First-principles data

crystal  space group  theory  unscreened intraband plasma energy [eV]  smallest eigenvalue of the unscreened plasma frequency tensor [eV]  energy of the lowest-lying plasmon [eV]  solar absorptivity of the opaque material [%]  visible light transmittance of a 10 nm film [%]  hyperbolic bandwidth [eV]
IrGa3  Cmcm  r2SCAN meta-GGA  4.38  3.37  16.26  45  24  0.00